DFT results

Mo(110) (clean surface), surface Mo atom (bonded to 10 Mo, and to Cl and Mo of the adsorbate; 0.1 Å above the adsorbate-free surface's top heavy atom; one of 2 alike) beside the adsorbed product of the step MoCl3* → MoCl2* + Cl* (earlier: MoCl5 dissociates at its bond to Cl, then the fragment gives Cl to the face), coverage 0.89 per nm² by r2SCAN ΔSCF on r2SCAN+rVV10 geometries (remark: its lab check passed, but had no case like this; the product may have lower forms) → BE(Mo 3d5/2) relative to the Fermi edge with single-line experimental calibration 227.91 eV, Mo 3d5/2 core-level shift with respect to the substrate line 0.02 eV, initial-state Mo 3d5/2 chemical shift referenced to the substrate signal 0.13 eV, final-state (screening) contribution to the Mo 3d5/2 binding energy shift from the substrate line -0.11 eV